We ran vdW-DF2 on monoclinic H2Pb2SOI2 (Cm, No. 8) and found that its volume per atom is 28 Å³/atom.

We ran DFT (LDA) on orthorhombic Al2STe2 (Imm2, No. 44) and found that its volume per atom is 27 Å³/atom.